| Formula | Space group | Functional | Result |
|---|---|---|---|
| InAgNi | Cmcm, #63 | r2SCAN meta-GGA | electric field gradient Vzz at In -6.11 ×10²¹ V/m²; In quadrupolar asymmetry parameter ηQ 0.39; In quadrupolar coupling magnitude 114 MHz; frequency of the uppermost In NQR line 18.8 MHz |
| Ti2IrPdGa2 | P-6m2 | r2SCAN meta-GGA | electric field gradient Vzz at Ti -2.48 ×10²¹ V/m²; Ti quadrupolar asymmetry parameter ηQ 0.05; Ti quadrupolar coupling magnitude 14.8 MHz; frequency of the uppermost Ti NQR line 3.17 MHz; electric field gradient Vzz at Pd 10.0 ×10²¹ V/m²; Pd quadrupolar asymmetry parameter ηQ 0.00 |
| NpNaTe2O8 | P-1, #2 | r2SCAN meta-GGA | electric field gradient Vzz at Na -1.48 ×10²¹ V/m²; Na quadrupolar asymmetry parameter ηQ 0.67; Na quadrupolar coupling magnitude 3.71 MHz; frequency of the uppermost Na NQR line 1.99 MHz; electric field gradient Vzz at Np 121 ×10²¹ V/m²; Np quadrupolar asymmetry parameter ηQ 0.10 |
| Ni9Mg2Sr | R-3m, #166 | r2SCAN meta-GGA | electric field gradient Vzz at Sr 2.69 ×10²¹ V/m²; Sr quadrupolar asymmetry parameter ηQ 0.00; Sr quadrupolar coupling magnitude 19.9 MHz; frequency of the uppermost Sr NQR line 3.31 MHz; electric field gradient Vzz at Mg 0.14 ×10²¹ V/m²; Mg quadrupolar asymmetry parameter ηQ 0.00 |
| Pt3NiLa2P4 | P-4m2, #115 | r2SCAN meta-GGA | electric field gradient Vzz at La 1.81 ×10²¹ V/m²; La quadrupolar asymmetry parameter ηQ 0.84; La quadrupolar coupling magnitude 9.03 MHz; frequency of the uppermost La NQR line 1.79 MHz; electric field gradient Vzz at Ni 0.51 ×10²¹ V/m²; Ni quadrupolar asymmetry parameter ηQ 0.00 |
| BaLaZn4 | P6/mmm | r2SCAN meta-GGA | electric field gradient Vzz at Ba -6.03 ×10²¹ V/m²; Ba quadrupolar asymmetry parameter ηQ 0.00; Ba quadrupolar coupling magnitude 34.4 MHz; frequency of the uppermost Ba NQR line 17.2 MHz; electric field gradient Vzz at La 12.5 ×10²¹ V/m²; La quadrupolar asymmetry parameter ηQ 0.00 |
| AuY4Se2S | P2/m, #10 | r2SCAN meta-GGA | electric field gradient Vzz at S -1.50 ×10²¹ V/m²; S quadrupolar asymmetry parameter ηQ 0.97; S quadrupolar coupling magnitude 2.51 MHz; frequency of the uppermost S NQR line 1.44 MHz |
| Mn3Sr2As2O2 | I4/mmm, #139 | r2SCAN meta-GGA | electric field gradient Vzz at Sr -0.27 ×10²¹ V/m²; Sr quadrupolar asymmetry parameter ηQ 0.81; Sr quadrupolar coupling magnitude 1.98 MHz; frequency of the uppermost Sr NQR line 0.312 MHz; electric field gradient Vzz at As -0.39 ×10²¹ V/m²; As quadrupolar asymmetry parameter ηQ 0.16 |